Computed values

the study of adsorption in BEEF-vdW (on RPBE's structures) run on (011̄2)-oriented Sn₃CrAg₄Te₈ surface [R3̄m], slab: large finished: Bayesian error estimate σ for the adsorption energy of hydrogen (BEEF-vdW) = 0.10 eV
the study of adsorption in BEEF-vdW (on RPBE's structures) run on (111)-oriented Sn₂Pd₆B surface [Fm3̄m], slab: large finished: Bayesian error estimate σ for the adsorption energy of hydrogen (BEEF-vdW) = 0.14 eV, Bayesian error estimate σ for the adsorption energy of sulfur (BEEF-vdW) = 0.27 eV, BEEF-vdW ensemble standard deviation of E_ads(H) − E_ads(S) = 0.16 eV
the study of adsorption in BEEF-vdW (on RPBE's structures) run on (001)-oriented Pt₁₈Te₁₇ surface [Cm], slab: large finished: Bayesian error estimate σ for the adsorption energy of hydrogen (BEEF-vdW) = 0.15 eV, BEEF-vdW ensemble standard deviation of the OOH adsorption energy = 0.46 eV, standard deviation of E_ads(H) − E_ads(OOH) over the BEEF-vdW ensemble = 0.34 eV
the study of adsorption in BEEF-vdW (on RPBE's structures) run on (112)-oriented Cu₃SbTe₄ surface [I4̄2m], slab: large finished: Bayesian error estimate σ for the adsorption energy of hydrogen (BEEF-vdW) = 0.07 eV, BEEF-vdW ensemble standard deviation of the CO adsorption energy = 0.12 eV, standard deviation of E_ads(H) − E_ads(CO) over the BEEF-vdW ensemble = 0.14 eV
the study of adsorption in BEEF-vdW (on RPBE's structures) run on Pd6In2B [Fm-3m], (111) surface, slab: large finished: Bayesian error estimate σ for the adsorption energy of hydrogen (BEEF-vdW) = 0.10 eV, Bayesian error estimate σ for the adsorption energy of sulfur (BEEF-vdW) = 0.17 eV, BEEF-vdW ensemble standard deviation of E_ads(H) − E_ads(S) = 0.12 eV
the study of adsorption in BEEF-vdW (on RPBE's structures) run on (0001)-oriented Al₂Ti₂N surface [P3̄m1], slab: large finished: Bayesian error estimate σ for the adsorption energy of hydrogen (BEEF-vdW) = 0.12 eV, Bayesian error estimate σ for the adsorption energy of nitrogen (BEEF-vdW) = 0.43 eV, BEEF-vdW ensemble standard deviation of E_ads(H) − E_ads(N) = 0.33 eV
the study of adsorption in BEEF-vdW (on RPBE's structures) run on (100)-oriented Pd₅B₂ surface [C2/c], slab: large finished: Bayesian error estimate σ for the adsorption energy of hydrogen (BEEF-vdW) = 0.12 eV, Bayesian error estimate σ for the adsorption energy of sulfur (BEEF-vdW) = 0.13 eV, BEEF-vdW ensemble standard deviation of E_ads(H) − E_ads(S) = 0.15 eV
the study of adsorption in BEEF-vdW (on RPBE's structures) run on (110)-oriented B2 AlRu surface finished: Bayesian error estimate σ for the adsorption energy of hydrogen (BEEF-vdW) = 0.07 eV